Calculated properties

Calculations on Al5P2Sb3 (I-4m2) with PET-MAD-S 1.6 (machine-learned potential) yield a lowest optical-branch frequency at the BZ center (negative for an imaginary mode) of 57.81 cm^-1, an average lattice thermal conductivity at 300 K of 26.74 W m⁻¹ K⁻¹, a lattice thermal conductivity perpendicular to the c axis at 300 K of 31.73 W m⁻¹ K⁻¹ and a mean κ$_{lat}$ of the monoisotopic crystal at T = 300 K of 27.26 W m⁻¹ K⁻¹.
Calculations on RbMgBi (P4/nmm) (-1.5% biaxial strain in the (110) plane) with B1WC yield a lowest optical-branch frequency at the BZ center (negative for an imaginary mode) of 53.23 cm^-1.
With MACE-MPA-0+D3(BJ) (machine-learned potential), we obtain for SnCu$_{2}$S$_{3}$ (#9) (+1% axial strain along [001] at fixed cross-section) a lowest optical-branch frequency at the BZ center (negative for an imaginary mode) of 55.66 cm^-1.
With DFT-PBEsol, we obtain for AlZnScO$_{4}$ (#160) a lowest optical-branch frequency at the BZ center (negative for an imaginary mode) of 107.0 cm^-1, a one-third of the trace of the high-frequency dielectric tensor of 4.106, a lattice thermal conductivity perpendicular to the c axis at 300 K of 18.85 W m⁻¹ K⁻¹, a mean κ$_{lat}$ of the monoisotopic crystal at T = 300 K of 16.27 W m⁻¹ K⁻¹, an isotropically averaged refractive index n(λ → ∞) of 2.026 and a signed birefringence (n$_{ε}$ − n$_{ω}$) of -0.054.